## Hf₈V [I4/mmm, No. 139]
PBEsol results
near-Fermi-level density of states (DOS, window half-width ≈ 0.2 eV): 1.541 states/eV per atom

## TiAgB [P-3m1]
r2SCAN results
near-Fermi-level density of states (DOS, window half-width ≈ 0.2 eV): 0.468 states/eV per atom

## LaNi₂AsN [Cmcm, No. 63], +4.5% shear strain between [001] and [010]
LDA (VWN) results
near-Fermi-level density of states (DOS, window half-width ≈ 0.2 eV): 0.711 states/eV per atom

## Ni2CuSn [Fm-3m], +1.5% shear strain between [110] and [001]
PBEsol results
near-Fermi-level density of states (DOS, window half-width ≈ 0.2 eV): 0.538 states/eV per atom
average vF: 6.208 10⁵ m/s
elastic strain energy: 0.884 meV per atom
shearing stress: 1.483 GPa

## SrNi2Ga2 [P4/nmm]
HISS results
near-Fermi-level density of states (DOS, window half-width ≈ 0.2 eV): 0.399 states/eV per atom
relative energy vs. the I4/mmm polymorph: 6.04 meV per atom

## FeCo₇ [Fm-3m, No. 225]
LAK results
near-Fermi-level density of states (DOS, window half-width ≈ 0.2 eV): 0.582 states/eV per atom
spin polarization near EF: -57.68 %
largest local spin magnetic moment μ_spin: 2.949 μB

## Pt₂Cu₃Au₃ [Pm, No. 6], Pm order with 33% unlike pairs
r2SCAN results
near-Fermi-level density of states (DOS, window half-width ≈ 0.2 eV): 0.365 states/eV per atom
energy relative to the P2/m ordering with 67% unlike pairs: 44.19 meV per atom

## HfNb₂WC₃ [R3m, No. 160], at 6 GPa
r2SCAN results
near-Fermi-level density of states (DOS, window half-width ≈ 0.2 eV): 0.352 states/eV per atom

## Co2Cu3Au3 [P2/m]
PBEsol results
near-Fermi-level density of states (DOS, window half-width ≈ 0.2 eV): 0.780 states/eV per atom
spin polarization near EF: -61.64 %
largest local spin magnetic moment μ_spin: 1.693 μB

## NiRu₇ [Fm-3m, No. 225]
WC results
near-Fermi-level density of states (DOS, window half-width ≈ 0.2 eV): 0.934 states/eV per atom

## BaAu₂Si [R3m, No. 160]
HSE06 results
near-Fermi-level density of states (DOS, window half-width ≈ 0.2 eV): 0.398 states/eV per atom
average vF: 6.377 10⁵ m/s

## Ca₂Au₄Zn₃Ga [P-4m2, No. 115], -4.5% uniaxial strain along [110], other dimensions held
PBEsol results
remark: doubtful
near-Fermi-level density of states (DOS, window half-width ≈ 0.2 eV): 0.402 states/eV per atom

## Co₃AgCu₄ [Pmm2, No. 25]
LDA results
near-Fermi-level density of states (DOS, window half-width ≈ 0.2 eV): 0.830 states/eV per atom
spin polarization near EF: -56.93 %
largest local spin magnetic moment μ_spin: 1.421 μB

## Rh3Cu2 [R-3m]
HSE06 results
near-Fermi-level density of states (DOS, window half-width ≈ 0.2 eV): 0.712 states/eV per atom
Voigt–Reuss–Hill shear modulus: 104.4 GPa
E_VRH: 268.7 GPa
second-order elastic constant C11: 400.4 GPa
second-order elastic constant C12: 133.7 GPa
second-order elastic constant C13: 119.4 GPa

## Ti₄C₂PSe [P-6m2, No. 187]
r2SCAN+SOC results
near-Fermi-level density of states (DOS, window half-width ≈ 0.2 eV): 0.393 states/eV per atom

## Te3As4 [R-3m], +2.4% biaxial strain in the (0001) plane
rev-vdW-DF2 results
near-Fermi-level density of states (DOS, window half-width ≈ 0.2 eV): 0.105 states/eV per atom
elastic strain energy: 8.488 meV per atom
mean biaxial stress (tension positive): 2.148 GPa